Computed values

an isolated pair of neutral K and Kr atoms, lowest electronic state found, positive if the Kr end is positive by scalar-relativistic r2SCAN -> dipole moment at R = 2 Å 0.72 D, dipole moment at R = 2.2 Å 1.46 D, dipole moment at R = 2.4 Å 1.95 D, dipole moment at R = 2.6 Å 2.20 D, dipole moment at R = 2.8 Å 2.26 D, dipole moment at R = 3 Å 2.19 D
gaseous RuOF4 by ωB97X-D3(BJ) -> net dipole moment 2.36 D
gaseous InCl(OH2), name: aquachloroindium by ωB97M-V without VV10//ωB97X-D3(BJ) -> net dipole moment 3.34 D
gaseous Sr(dmae)2, dmae: 2-dimethylaminoethoxo by PBE0-D3(BJ) -> permanent electric dipole moment 3.90 D, highest occupied molecular orbital (HOMO) energy -5.64 eV, calculated ΔE_HOMO-LUMO 4.76 eV, vibrational zero-point energy 751.6 kJ/mol, entropy at 298 K and standard pressure 551 J/(mol K), strongest IR band position (harmonic) 2976 cm⁻¹
gaseous GeH3OCHO by ωB97X-D3(BJ) -> net dipole moment 1.76 D
an isolated pair of neutral Se and Ag atoms, lowest electronic state found, positive if the Ag end is positive by scalar-relativistic r2SCAN -> dipole moment at R = 1.3 Å 0.99 D, dipole moment at R = 1.4 Å 1.48 D, dipole moment at R = 1.5 Å 1.88 D, dipole moment at R = 1.6 Å 2.24 D, dipole moment at R = 1.8 Å 2.84 D, dipole moment at R = 2 Å 3.29 D
H–Os pair (neutral atoms, isolated), lowest electronic state found, positive when Os carries the partial positive charge by scalar-relativistic r2SCAN -> dipole moment at R = 0.3 Å 0.17 D, dipole moment at R = 0.35 Å 0.24 D, dipole moment at R = 0.4 Å 0.31 D, dipole moment at R = 0.45 Å 0.39 D, dipole moment at R = 0.5 Å 0.45 D, dipole moment at R = 0.6 Å 0.54 D
gaseous AsMe2(vinyl) by PBE0-D3(BJ) -> permanent electric dipole moment 0.91 D, highest occupied molecular orbital (HOMO) energy -6.71 eV, calculated ΔE_HOMO-LUMO 6.44 eV, vibrational zero-point energy 304.9 kJ/mol, entropy at 298 K and standard pressure 364 J/(mol K), strongest IR band position (harmonic) 987 cm⁻¹
gaseous Al(C2H4)(C2H5)2 by ωB97X-D3(BJ) -> net dipole moment 0.46 D
gaseous PbF3 by PBE0-D3(BJ) -> permanent electric dipole moment 3.38 D, highest occupied molecular orbital (HOMO) energy -9.40 eV, calculated ΔE_HOMO-LUMO 2.94 eV, vibrational zero-point energy 11.3 kJ/mol, entropy at 298 K and standard pressure 332 J/(mol K), strongest IR band position (harmonic) 516 cm⁻¹
gaseous ZrCl2Br, name: bromodichlorozirconium by ωB97M-V without VV10//ωB97X-D3(BJ) -> net dipole moment 0.03 D
gaseous BCl2(OH) by PBE0-D3(BJ) -> permanent electric dipole moment 1.74 D, highest occupied molecular orbital (HOMO) energy -9.11 eV, calculated ΔE_HOMO-LUMO 8.61 eV, vibrational zero-point energy 57.0 kJ/mol, entropy at 298 K and standard pressure 296 J/(mol K), strongest IR band position (harmonic) 1131 cm⁻¹